Crystal & Symmetry & Case & Functional & Remark & Result \\
\hline
CeNF & #166 & [1$\bar{1}$00]–[0001] shear strain: +3.6% & r2SCAN & doubtful & direction-averaged hole mass m$_{h}$ (harmonic mean) 1.423 mₑ \\
Si2GeO6 & C222 & - & MACE-MPA-0 (machine-learned potential) & - & V/N 14.8 Å^3/atom \\
Al$_{4}$SiO$_{4}$ & #36 & - & SevenNet-l3i5 (machine-learned potential) & - & ΔH$_{f}$ -2.03 eV per atom \\
K$_{3}$NiO$_{2}$ & #136 & - & WC & - & near-Fermi-level density of states (DOS, window half-width ≈ 0.4 eV) 0.469 states/eV per atom; spin polarization near the Fermi level -98.68 %; maximum site-projected spin moment 0.777 Bohr magnetons \\
In$_{4}$Sb$_{3}$Se & #65 & - & HSE06 & doubtful: it includes the strain energy of another functional's geometry & ΔH$_{f}$ -0.13 eV per atom \\
Nb$_{4}$Mn & #87 & lattice fixed to that of V$_{4}$Mn & WC & - & near-Fermi-level density of states (DOS, window half-width ≈ 0.2 eV) 0.627 states/eV per atom \\
Nb$_{3}$Sb & #223 & - & TPSS & - & near-Fermi-level density of states (DOS, window half-width ≈ 0.2 eV) 0.543 states/eV per atom \\
VFe$_{3}$PtNi & #25 & under 2.5 GPa pressure & GAM & doubtful & near-Fermi-level density of states (DOS, window half-width ≈ 0.2 eV) 0.956 states/eV per atom; spin polarization near the Fermi level -43.58 %; maximum site-projected spin moment 2.891 Bohr magnetons \\
MoTiTe$_{4}$ & #187 & - & LDA & doubtful: it includes the strain energy of another functional's geometry & ΔH$_{f}$ -0.42 eV per atom \\
BaOsFeO$_{6}$ & #162 & - & PBEsol+DMFT & - & largest local d moment surviving at long times in the paramagnet 2.952 Bohr magnetons; maximum short-time (τ = 0) d-shell moment 3.206 Bohr magnetons \\
C$_{22}$H$_{25}$Br$_{2}$NO$_{2}$S$_{2}$Pb & #2 & - & rVV10 & without LO-TO splitting & highest optical phonon frequency at Γ 3134 cm⁻¹ \\
VZnCd2Ga3 & C2/m & - & PBEsol+DMFT & - & theoretical bandgap 0.00 eV \\
CdSr2O3 & Immm & - & HSE06 & - & theoretical bandgap 3.25 eV \\
TiCo$_{3}$Al$_{2}$ & #123 & - & r2SCAN & doubtful & elastic stiffness c44 125.0 GPa; orbital moment m$_{orb}$ of the most strongly magnetic element 0.019 Bohr magnetons; ν$_{VRH}$ 0.261; polycrystalline P-wave velocity 6.991 km/s; v$_{t}$ (polycrystal) 3.977 km/s; Debye characteristic temperature from elastic data 574.9 K \\
AgCuAu2Sn2 & Immm & +1% uniaxial strain along [100] & PET-OMat-S (machine-learned potential) & - & V/N 19.9 Å^3/atom \\
RuAg6Pd2 & Immm & on the lattice of RuPd2Pt6 & r2SCAN & doubtful & near-Fermi-level density of states (DOS, window half-width ≈ 0.2 eV) 0.573 states/eV per atom; maximum site-projected spin moment 1.769 Bohr magnetons \\